| compound | symmetry | method | result |
|---|---|---|---|
| Sr2ScPt3As4 | No. 115 | r2SCAN meta-GGA | average atomic basin volume of strontium from Bader analysis 18.4 Å3; average atomic basin volume of scandium from Bader analysis 11.9 Å3; average atomic basin volume of platinum from Bader analysis 24.3 Å3; average atomic basin volume of arsenic from Bader analysis 21.6 Å3 |
| Fe3Co4 | No. 166 | r2SCAN meta-GGA | reflectance dip wavelength 620 nm; dip reflectivity R_dip 49 % |
| TlPHSe3 | No. 12 | r2SCAN+rVV10 | energy spacing of the two uppermost valence bands 0.20 eV |
| Sc6Pd5Sn | Cmmm | r2SCAN meta-GGA | ωp 4.15 eV; r.m.s. Fermi speed 4.42 ×10⁵ m/s; product of resistivity and mean free path 13.6 ×10⁻¹⁶ Ω m²; smallest intraband plasma frequency 3.90 eV; highest plasma frequency ωp in any direction 4.52 eV; product of resistivity and electron mean free path along the most favourable axis 12.2 ×10⁻¹⁶ Ω m² |
| Ba2AgPuO6 | No. 87 | r2SCAN meta-GGA | hole eff. mass (ab plane) 1.9 m₀; mh* (∥ c) 7.1 m₀ |
| Pu2Ti2O5S2 | I4/mmm | r2SCAN meta-GGA | mean atoms-in-molecules (AIM) charge on Pu 2.00 e; mean atoms-in-molecules (AIM) charge on Ti 2.28 e; mean atoms-in-molecules (AIM) charge on O -1.23 e; mean atoms-in-molecules (AIM) charge on S -1.20 e |
| Y2MgCo2 | No. 71 | r2SCAN+SOC | m_orb(Co) for M ∥ [1 −0.42 0] 0.061 μ_B; orbital magnetic moment of cobalt with spins along [340] 0.065 μ_B |
| Pt5Au | P4/mmm | r2SCAN meta-GGA | first-neighbor distance r(Pt–Pt) 2.78 Å; first-neighbor distance r(Au–Au) 2.80 Å |
| Sc5Mg2 | I4/mmm | r2SCAN meta-GGA | density of electronic states at εF 0.45 per eV per atom |
| HfTaRu2 | No. 225 | r2SCAN meta-GGA | absorption cross section per unit volume of a small sphere in water from 400 to 700 nm 8.4 μm²/μm³; absorption cross section per unit volume of a small sphere in water from 700 to 1350 nm 7.2 μm²/μm³ |
| Hf2Ga2Al | No. 12 | r2SCAN meta-GGA | N(EF) including spin-orbit coupling 0.41 per eV per atom |
| Sc8AlC4 | I4/m | r2SCAN meta-GGA | average atomic basin volume of scandium from Bader analysis 12.8 Å3; average atomic basin volume of aluminum from Bader analysis 43.0 Å3; average atomic basin volume of carbon from Bader analysis 19.5 Å3 |
| Y4Sn3 | No. 220 | r2SCAN meta-GGA | rigidity modulus 38.6 GPa; E 96.3 GPa; Poisson's ratio ν 0.25; density 5.88 g/cc; bulk modulus (K) 63.7 GPa; universal elastic anisotropy index 0.31 |
| Ba2PtZn2 | C2/m | r2SCAN meta-GGA | mean atoms-in-molecules (AIM) charge on Ba 1.16 e; mean atoms-in-molecules (AIM) charge on Pt -1.43 e; mean atoms-in-molecules (AIM) charge on Zn -0.44 e |
| MnPd7Ge2 | No. 139 | r2SCAN meta-GGA | stiffness matrix element C11 212 GPa; stiffness matrix element C12 133 GPa; stiffness matrix element C13 127 GPa; stiffness matrix element C33 210 GPa; stiffness matrix element C44 52.1 GPa; stiffness matrix element C66 76.0 GPa |
| FeNi12Ga3 | No. 123 | r2SCAN meta-GGA | ωp 3.78 eV; r.m.s. Fermi speed 3.55 ×10⁵ m/s; product of resistivity and mean free path 14.3 ×10⁻¹⁶ Ω m²; smallest intraband plasma frequency 3.19 eV; highest plasma frequency ωp in any direction 4.04 eV; product of resistivity and electron mean free path along the most favourable axis 12.6 ×10⁻¹⁶ Ω m² |